Computed values

Crystal	Space group	Method	Result
GeScSbSe	P3m1	BEEF-vdW	calculated band gap 0.46 eV
Ca1 Cu2 O4 Si1	I-42m	HSEsol	bulk modulus K 109 GPa